Simulation summary

compound	system	theory	remark	⁶⁷Zn quadrupolar coupling constant C_Q [MHz]	EFG asymmetry parameter η
low-density a-InGaZnO4 model with ρ = 4.75 g·cm⁻³	Zn atom (bonded to 4 O at 1.88 to 2.34 Å), melt-quench model no. 8, without defects	r²SCAN	such values missed their lab check; a learned potential made the glass; the sign means little, as η is near 1	-36.1	0.98